crystal  space group  system  functional  remark  adsorption energy per H atom (against ½ H2, negative if bound, without zero-point energy) [eV]
Co1 Si2  Fm-3m  freestanding 1.84 nm thick membrane with (111) surface orientation, made, atomic layers: 18, termination: Si on Co (both surfaces), as-cut outer layer spacing: 0.77 Å, adsorbate: H (ordered, top surface), coverage: 8.2 atoms/nm²  RPBE on rescaled r²SCAN geometries  not checked against measurements  -0.20
Al1 Ni1  Pm-3m  freestanding 1.21 nm thick membrane with (110) surface orientation, made, 6 layers of atoms, upper face decorated with ordered hydrogen adatoms at an areal density of 8.6 nm⁻²  r²SCAN  not checked against measurements  -0.40
Ru  P63/mmc  freestanding 1.71 nm thick membrane with (0001) surface orientation, made, 8 layers of atoms, upper face decorated with ordered hydrogen adatoms at an areal density of 7.9 nm⁻²  r²SCAN  not checked against measurements  -0.66
As1 Nb1  I41md  freestanding 1.77 nm thick membrane with (001) surface orientation, made, non-symmetric slab, 12 layers of atoms, niobium-terminated upper face decorated with ordered hydrogen adatoms at an areal density of 8.3 nm⁻²  PBEsol on rescaled r²SCAN geometries  not checked against measurements  -0.91
Mo  Im-3m  free-standing 1.12 nm thick (110) film, 5 atomic layers, with 7.1 H atoms/nm² adsorbed in an ordered layer on the top face  RPBE on rescaled r²SCAN geometries  not checked against measurements  -0.60
Ir  Fm-3m  freestanding 0.77 nm thick membrane with (100) surface orientation, made, 4 layers of atoms, upper face decorated with ordered hydrogen adatoms at an areal density of 6.7 nm⁻²  r²SCAN  not checked against measurements  -0.81
Al1 Ru1  Pm-3m  freestanding 1.12 nm thick membrane with (111) surface orientation, made, 13 atomic planes, Al termination on each side, ordered H adsorption on the top surface at 6.5 atoms nm⁻²  PBEsol on rescaled r²SCAN geometries  not checked against measurements  -1.00
Al3 Sc1  Pm-3m  freestanding 0.72 nm thick membrane with (110) surface orientation, made, 5 atomic planes, Al termination on each side, ordered H adsorption on the top surface at 4.2 atoms nm⁻²  RPBE on rescaled r²SCAN geometries  not checked against measurements  -0.19